{"formula": "α-cristobalite SiO2(101) with a single-silanol density of 4.9 nm⁻²", "case": "band of the bend of OH bonded to Si (the lower in wavenumber of 2 such; one mode per cell) at the reacting site before the step O-Hf(C5H5)(NMe2)2* → O-HfH(C5H5)(NMe2)* + MeN=CH2 (earlier: HfCp(NMe2)3 binds at O-H and loses NMe2 as HNMe2), A_cell = 1.6 nm²", "xc": "rev-vdW-DF2", "remark": "not checked against measurements", "infrared intensity (per cell, field normal to the surface) [km/mol]": 1.8}
{"formula": "Si(110) surface with all other sites capped by H", "case": "band of the antisymmetric deformation of SiH3 bonded to Ge (2 modes per cell) at the reacting site before the step SiH3* → SiH* + H2(g) (at two bonded surface atoms (Ge-SiH3 and Ge-H)), A_cell = 1.3 nm²", "xc": "DFT-PBEsol", "remark": "not checked against measurements; rough, from few k-points", "infrared intensity (per cell, summed over both in-plane directions) [km/mol]": 130}